Simulation summary

Au/W(100) (single adatom) | r2SCAN+rVV10 (remark: the slab's magnetism may be an artefact) | nearest-neighbor W distance at the saddle point of the minimum-barrier hop: 2.64 Å | perpendicular height at the transition state for the most favourable hop, referenced to the clean surface's highest atom: 2.27 Å | Bader charge at the saddle point for the most favorable hop: -0.56 e | absolute value of the Hirshfeld-projected spin moment on the adatom, easiest-hop TS: 0.00 μ_B